TASK run on H interstitial at the interface of coherently strained Si₀.₇₅Ge₀.₂₅ on Si(001), 8.3-Å depth in Si₀.₇₅Ge₀.₂₅ relative to interface 1, 2 Si first neighbours at q = +1 versus 1 at q = -1 (remark: one site in one model; the same calculation in HSE06 missed its lab check) finished: effective electron correlation energy, U_eff, of the defect in charge state 0 = -0.40 eV
r2SCAN on r2SCAN+rVV10 geometries run on dehydrated amorphous SiO₂ with strained, exposed Si sites and 1.4 free OH/nm², surface Si atom (bonded to 4 O, and to N of the adsorbate; 1.4 Å below the adsorbate-free surface's top heavy atom) beside intact adsorbed trimethyl(pyrrolidino)silane, at a coverage of 0.69/nm² (remark: one small patch, and a learned potential made the glass; the surface is metastable, as it has a lower form) finished: Si Bader charge (ground state) = 3.20 e, net Bader charge of the core-ionized silicon atom, core-hole charge included = 3.21 e
HISS run on diamond cubic Si (Fd-3m), interstitial Nb, net spin 3 μB at charge +2 and 2 μB at charge +1 (remark: such values missed their lab check) finished: E_em^vert (e⁻ capture, initial q = +2) = 0.89 eV, vertical photoionization energy for electron emission from charge state +1 = 1.07 eV, vertical emission energy for radiative hole capture at charge state +1 = 0.35 eV, E_abs for hole photoemission to the valence band from q = +2 (vertical) = 0.53 eV
r2SCAN with semicore states run on amorphous In-Ga-Zn oxide (In:Ga:Zn = 2:3:1), O atom (bonded to 3 In and 1 Ga at 1.85 to 2.31 Å), defect-free, quenched sample 1 (remark: such values missed their lab check; a learned potential made the glass) finished: ¹⁷O quadrupolar coupling constant C_Q = 2.68 MHz
DFT-PBEsol run on interfacial Ti in the Mo(110)/N-TaN(0001) coincidence interface (N-terminated TaN, WC structure type), A = 1.05 nm² per solute, coincidence lattice of 15:14 surface meshes, azimuthal rotation 0.4°, TaN strained by 1.4% and -0.7% (remark: not checked against measurements; an idealized interface, with no sites tried inside the TaN) finished: segregation energy at the preferred site with respect to the substitutional position in bulk Mo (negative = exothermic) = -0.86 eV
r2SCAN+rVV10 run on zinc blende AlN with Ti on 4.17% of the cation sites and C on 4.17% of the anion sites, stress-free, one quasi-random Al46Ti2C2N46 cell finished: Bader charge of Al (average) = 2.49 e, Bader charge of Ti (average) = 1.92 e, Bader charge of C (average) = -2.55 e, Bader charge of N (average) = -2.46 e
r2SCAN+rVV10//rev-vdW-DF2 run on bond scission of adsorbed CCH₂CH₂CCCH₂CHC that gives CCH₂CH₂CCCHCHC* and H* on ruthenium (0001) (remark: the same calculation in rev-vdW-DF2 missed its lab check) finished: E_TS − E_IS, with the adsorbed reactant as initial state = 0.69 eV
ωB97M-V/SMD//B3LYP-D4 with no outer waters run on the aqueous conversion of [Ge(OH)3(H2O)2]⁺ (trigonal bipyramidal, singlet) to [Ge(OH)3(H2O)3]⁺ (octahedral, singlet), balanced by liquid water (remark: not checked against measurements) finished: standard Gibbs energy difference (products − reactants) at 25 °C = 19.2 kJ/mol
RPBE on rescaled rev-vdW-DF2 geometries run on N_Rh in RhAl(110) (Al/Rh-terminated, site depth 2.3 Å), N moves off-site on relaxation (remark: the same calculation in rev-vdW-DF2 missed its lab check on pure metals; metastable, as the impurity lies lower away from the site) finished: substitutional impurity formation energy (μ_N set by gaseous NH₃ minus 3/2 H₂, μ_Rh by bulk solid Rh) = 4.02 eV, segregation energy E_seg with respect to the same type of site at a depth of 4.3 Å (negative if this site is favoured) = -0.43 eV
HSE06-D3(BJ)//r2SCAN+rVV10 run on amorphous Al₂O₃ with 7.2 OH/nm², reaction C6H6N* + H2O → aniline + OH* at a full inhibitor layer of aniline (bound by aniline + OH* → C6H6N* + H2O; 4.5 per nm²), 1.11 nm² periodic slab model (remark: r2SCAN+rVV10 missed its lab check on layers' densities and losses; one patch of a glass that a learned potential made; the slab has a lower form) finished: reaction energy with the products still adsorbed, referenced to the separated reactants = -0.52 eV, ΔE_rxn (separated reactants → separated products) = -0.06 eV, by-product desorption energy = 0.46 eV
HSE06 ΔSCF on r2SCAN geometries run on a-In–Ga–Zn–O with cation ratio In:Ga:Zn = 5:1:6, Ga atom (neighbours O at 1.82, 1.82, 1.84 and 1.88 Å; nearest metal Zn at 3.15 Å), non-defective cell, melt-quench realization 4 (remark: not checked against measurements; a learned potential made the glass) finished: core-electron binding energy shift ΔCEBE of Ga 2p from the Ga mean in the defect-free film = 0.05 eV
r2SCAN with a full core hole run on a-In–Ga–Zn–O with cation ratio In:Ga:Zn = 1:3:6, mean spectrum of 8 random O atoms, pristine, quenched model 4, 1 eV broadening, energies calibrated against the measured ZnO peak (remark: not checked against measurements; a learned potential made the glass) finished: σ_peak of the O K-edge absorption (single peak) = 0.93 Mb
rev-vdW-DF2 on r2SCAN+rVV10 geometries run on hydrogenated amorphous silicon carbonitride (a-SiCN:H, 39 at.% H, Si₃₆N₂₂C₂₈H₅₄ cell), one NO molecule, most stable site in a single supercell, center 2.76 Å from the nearest unperturbed host atom, shortest guest–host distance d(N–H) = 2.49 Å (remark: not checked against measurements; the glass is a bond-switching model; the search can miss sites where the gas takes an electron or reacts) finished: dissolution energy (referenced to the free gas, negative if favorable) = -0.43 eV
DFT (r2SCAN) run on Mn at the Σ19 (331)[1-10] symmetric tilt grain boundary in fcc Cu, substituting for Cu 3.3 Å from the boundary plane, one solute atom per 1.11 nm² (remark: this method missed its lab check) finished: E_seg relative to a substitutional site in bulk Cu (negative if bound) = -0.02 eV
harmonic transition-state theory on rev-vdW-DF2 run on reaction cyclo[CCHCHCHCH]* → cyclo[CCHCCHCH]* + H* on N-terminated ε-TaN(10-11) (remark: this method missed its lab check on barriers) finished: log10 k_f(200 °C) in s⁻¹ = -2.9, log10 k_f(300 °C) in s⁻¹ = -0.2, log10 k_f(400 °C) in s⁻¹ = 1.7, log10 of the backward rate constant in site⁻¹ s⁻¹ at 300 °C and unit coverages = 0.6
r2SCAN+rVV10 run on unsupported 8-cation-layer (011) slab cleaved from ferroelectric o-ZrO₂ (Pca21), polar direction [001], 1×2 periodicity, OH⁻/H⁺ adsorbed on the positive/negative surface, 3 of each ion per 76 Å² cell (remark: not checked against measurements; it may have no barrier to the lower form; only metastable) finished: effective coordination number (ECoN) of cation layer 1 from the positive polar face = 5.4, effective coordination number (ECoN) of cation layer 2 from the positive polar face = 6.8, effective coordination number (ECoN) of cation layer 3 from the positive polar face = 6.7, effective coordination number (ECoN) of cation layer 4 from the positive polar face = 6.9, effective coordination number (ECoN) of cation layer 5 from the positive polar face = 6.9, effective coordination number (ECoN) of cation layer 6 from the positive polar face = 6.6
r2SCAN+rVV10 run on monoclinic (P21/c) ZrO2 with La on 6.25% of the cation sites and compensating vacancies on 1.56% of the O sites, clamped to the polar phase's (001) plane at -1% biaxial strain, in its own lowest orientation, one quasi-random Zr30La2O63 cell finished: theoretical density = 5.983 g cm⁻³, effective phonon frequency of the polar modes = 344 cm⁻¹
DFT (r2SCAN) run on ruthenium interstitial in amorphous hydrogenated silicon, 10 at.% hydrogen, charge +1, Fermi level at the gap centre, ⟨lowest-energy site⟩ averaged over the simulation cells (remark: not checked against measurements; a learned potential made the glass; an electronic state is unsure; charge or spin leaves the guest in some cells; the glass settled further in some cells) finished: insertion energy relative to bulk Ru = -0.24 eV, solution energy with a gas-phase Ru atom as reference = -6.51 eV
ωB97M-V//PBE0-D3(BJ) run on the gas-phase reaction Sn(NEt2)2 → Sn(NEt2) + NEt2 (remark: not checked against measurements) finished: bond dissociation energy at 298 K (as an enthalpy) = 240.1 kJ/mol, Gibbs free energy of reaction at 298 K and 1 bar = 181 kJ/mol, Gibbs free energy of reaction at 500 K and 1 bar = 140 kJ/mol, Gibbs free energy of reaction at 700 K and 1 bar = 99 kJ/mol
r2SCAN+rVV10 run on β-Si3N4(0001) with 6.0 OH and 6.0 NH per nm², reaction Ru(tmm)(CO)3 → Ru(tmm)(CO)2* + CO (Ru(tmm)(CO)3 = tricarbonyl(trimethylenemethane)ruthenium), 1.50 nm² cell (remark: not checked against measurements; the slab has a lower form) finished: reaction energy with the products still adsorbed, referenced to the separated reactants = 0.64 eV, ΔE_rxn (separated reactants → separated products) = 0.86 eV, by-product desorption energy = 0.22 eV
optB88-vdW//rev-vdW-DF2 run on iodine adatom layer on the IrAl(110) surface exposing both aluminum and iridium, periodic surface cell of 1.02 square nanometres (remark: not checked against measurements) finished: adlayer formation energy per adsorbate at 6.8/nm², with gas-phase I2 as the reference state = -1.44 eV, adlayer formation energy per adsorbate at 7.8/nm², with gas-phase I2 as the reference state = -1.28 eV, adlayer formation energy per adsorbate at 8.8/nm², with gas-phase I2 as the reference state = -1.01 eV
HISS run on host Al-O bond close to the interface of an amorphous Al₂O₃ film on amorphous In₃GaZn₂O₈, 0.0 Å into the amorphous Al2O3 from interface 1, total charge 0, reaction: among the atoms of Al-O + HF, a step that breaks Zn-O, Zn-O, O-H, O-Al and Al-O and forms Ga-O, Zn-O, Zn-O, Zn-O, O-H and Al-O (remark: one path at one site in one model; a more direct path may be much lower; may include a change elsewhere in the stack; not checked against measurements) finished: forward energy barrier = 0.62 eV, backward barrier = 0.83 eV
rev-vdW-DF2 run on 2-atom Mo cluster on the bare GaN(10-10) surface, most stable cluster geometry obtained, surface reaction not included (remark: the same calculation in r2SCAN+rVV10 missed its lab check) finished: cluster binding energy per atom vs. separated adatoms on the surface (positive = bound) = 1.12 eV, detachment energy of one atom to an isolated adatom = 2.23 eV, formation energy per atom with respect to bulk metal = 2.30 eV, binding energy per atom relative to free atoms (positive = bound) = 4.46 eV
scalar-relativistic r2SCAN run on Ar–Ca pair (neutral atoms, isolated), zero of energy at infinitely separated atoms, lowest electronic state obtained (remark: not checked against measurements) finished: V(r = 1.8 Å) = 6.139 eV, V(r = 2 Å) = 3.009 eV, V(r = 2.2 Å) = 1.516 eV, V(r = 2.4 Å) = 0.821 eV, V(r = 2.6 Å) = 0.495 eV, V(r = 2.8 Å) = 0.331 eV
RPBE//rev-vdW-DF2 run on bond scission of adsorbed CH₃CH₂CH₂C that gives CH₃CH₂CHC* and H* on nickel (111) finished: E_TS − E_IS, with the adsorbed reactant as initial state = 0.95 eV
DFT (r2SCAN) run on Pd at the coincidence interface of Cu(111) with Ru(0001), one solute atom per 0.72 nm², matched at 13:12 surface cells, rotated by 16.1°, Ru strained by -2.7% and -2.7% (remark: not checked against measurements; an idealized interface, with no sites tried inside the Ru; the conductor would break within itself first) finished: surface segregation energy, substitutional solute in bulk Cu to the Cu fracture surface, negative if bound = -0.19 eV
DFT (r2SCAN) run on amorphous GaZnO_x (Ga/Zn = 1/2), O atom (bonded to 1 Ga and 3 Zn; 3.98 Å from the defect) at interstitial H (charge -1; as a hydroxyl; nearest metals Zn at 2.4 Å, Ga at 2.4 Å, Zn at 2.4 Å, Zn at 2.7 Å and Zn at 2.7 Å) (remark: not checked against measurements; a learned potential made the glass; metals trap two of the electrons, and in HSE06 such forms are almost never as stable as charge +1; without the cell's charged background, about 0.2 eV higher per unit of positive charge; with the core hole its sign may differ) finished: initial-state O 1s core-level binding energy shift relative to the O average in the defect-free film = 0.00 eV, initial-state O 1s core-level shift (CLS) from the same atom's binding energy in the pristine structure = -0.67 eV
ωB97M-V//PBE0-D3(BJ) run on gaseous Co(acac)3, acac: acetylacetonato finished: spin multiplicity 2S+1 of the electronic ground state = 1
transition-state theory on HSE06-D3(BJ)//r2SCAN+rVV10 (no better than guessing on published processes) run on wurtzite CoO(0001) with 5.7 bridging OH per nm² (a model of cobalt's native oxide) versus methylated amorphous SiO2 (a model of SiOCH), with 2.8 Si-CH3 and 1.4 OH per nm², initial uptake of bis(ethylcyclopentadienyl)ruthenium after the inhibitor butanethiol (100 Pa; a layer with a one-molecule gap in each cell wherever it stays), precursor at 10 Pa (remark: r2SCAN+rVV10 missed its lab check on sticking probabilities; first steps on ideal surfaces, not a film's selectivity; one patch of a glass that a learned potential made; the slab may have a lower form; this approach missed its lab check on selectivity; uptake on SiOCH may be too high; uptake on oxidised Co may be too low) finished: log₁₀ of the uptake selectivity ratio, oxidized Co over SiOCH, at 250 °C = -13.9, log₁₀ of the uptake selectivity ratio, oxidized Co over SiOCH, at 350 °C = -12.4
hybrid DFT (HSE06) run on AuCu3-type YIn₃ (#221), geometry optimized at the r²SCAN level finished: ρ₀ × λ, isotropic constant electron mean free path = 11.2 ×10⁻¹⁶ Ω m²
r2SCAN+rVV10 run on amorphous Si₂N₂O surface bearing 1.7 NH₂ groups, 3.4 OH groups and 3.4 NH groups per square nanometer, etch step (*NH)2(*O)SiF + HCl(g) → (*NH)(*O)SiClF + *NH2 (HCl breaking the Si-N back bond), Si center with initial d(Si–F) = 1.59 Å, d(Si–O) = 1.64 Å and d(Si–N) = 1.69, 1.71 Å, breaking the 1.71 Å bond, cell area 1.18 nm² (remark: one patch of a glass that a learned potential made; one site of one small amorphous model; the saddle covers only a later part of the step; the surface is metastable, as it has a lower form) finished: calculated thin-slab energy gap at the reaction saddle point, taking surface states into account = 4.44 eV
r2SCAN+rVV10//rev-vdW-DF2 run on ring-closed CH(SiH)CHCHCHCH adsorbed on the silicon-terminated (111) face of CoSi₂ (remark: the same calculation in rev-vdW-DF2 missed its lab check) finished: energy of formation from SiH₄(g), CH₄(g) and H₂(g) = 5.27 eV